Sc2NbVO7 (Cm) by DFT-HSE06 => B$_{0}$ 136 GPa
NbRuAl$_{2}$ (P4/mmm, No. 123) by DFT-HSE06 => B$_{0}$ 181 GPa
Mn$_{2}$SiMoC$_{4}$ (P3m1, No. 156) by DFT-PBEsol => B$_{0}$ 208 GPa
ScMnRhPt (F$\bar{4}$3m, No. 216) by HISS => B$_{0}$ 154 GPa
Ti$_{3}$Ru$_{2}$CoAl$_{3}$ (P$\bar{6}$2m, No. 189) by MACE-MPA-0 (machine-learned potential) => B$_{0}$ 145 GPa
Cu$_{2}$SiO$_{3}$ (Cmc2$_{1}$, No. 36) by PET-OMAD-S (machine-learned potential) (remark: doubtful) => B$_{0}$ 57 GPa
BeCd$_{2}$ZnSe$_{4}$ (R3m, No. 160) by DFT-PBEsol => B$_{0}$ 58 GPa
In2AlGaP2Sb2 (Cm) by DFT-PBEsol => B$_{0}$ 59 GPa
B$_{5}$N$_{2}$P$_{2}$As (I$\bar{4}$m2, No. 119) by GFN1-xTB (tight binding) => B$_{0}$ 210 GPa
TaNb$_{2}$Si$_{2}$ (P4/mbm, No. 127) by PET-MAD-S 1.6 (machine-learned potential) => B$_{0}$ 173 GPa
Cd4Te3O (P-43m) by PET-OMat-S (machine-learned potential) => B$_{0}$ 43 GPa
KCuS (P$\bar{6}$m2, No. 187) by PET-OMat-S (machine-learned potential) => B$_{0}$ 44 GPa
TiCuZnIn (Pmmm, No. 47) by DFT-PBEsol => B$_{0}$ 116 GPa
La$_{2}$PdCu (Fm$\bar{3}$m, No. 225) by DFT-PBEsol => B$_{0}$ 69 GPa
Ag$_{3}$In$_{2}$Ge (P6/mmm, No. 191) by HISS => B$_{0}$ 67 GPa
Rb$_{3}$AuBr$_{2}$ (I4/mmm, No. 139) by DFT-PBEsol => B$_{0}$ 13 GPa
Al7AsSb6 (R3m) by DFT-PBEsol => B$_{0}$ 55 GPa
CsMgBeCl$_{5}$ (P1, No. 1) by DFT-r2SCAN => B$_{0}$ 10 GPa
LiZrRuP (F$\bar{4}$3m, No. 216) by PET-OMAD-S (machine-learned potential) => B$_{0}$ 156 GPa
HfCuNi (I4mm, No. 107) by PET-OMat-S (machine-learned potential) => B$_{0}$ 146 GPa
HfZrSnC (P6$_{3}$mc, No. 186) by DFT-PBEsol => B$_{0}$ 144 GPa
V3MoW (Cmcm) by DFT-PBEsol => B$_{0}$ 238 GPa
Sc$_{2}$ZrAgCu$_{2}$Al$_{3}$ (Amm2, No. 38) by DFT-PBEsol => B$_{0}$ 110 GPa
LiSc2NbO6 (R3) by MACE-MPA-0 (machine-learned potential) => B$_{0}$ 92 GPa
MgBeZn$_{4}$Se$_{2}$Te$_{4}$ (Cm, No. 8) by PET-OMAD-S+D3(BJ) (machine-learned potential) => B$_{0}$ 55 GPa
RhAg$_{5}$ (P4/mmm, No. 123) by DFT-PBEsol => B$_{0}$ 137 GPa
ReMoS$_{3}$Te (P3m1, No. 156) by HSE06+D3(BJ) => B$_{0}$ 76 GPa
Hf2SnS4Se2 (Cm) by rVV10 => B$_{0}$ 35 GPa
Ga$_{3}$AlN$_{3}$P (P3m1, No. 156) by PET-OMat-S (machine-learned potential) => B$_{0}$ 128 GPa
V$_{2}$MoIr (Fm$\bar{3}$m, No. 225) by optB86b-vdW => B$_{0}$ 266 GPa
CaCuC$_{2}$ (Amm2, No. 38) by MACE-MPA-0 (machine-learned potential) => B$_{0}$ 78 GPa
Bi$_{4}$As$_{2}$Se$_{3}$ (P$\bar{3}$m1, No. 164) by rVV10 => B$_{0}$ 44 GPa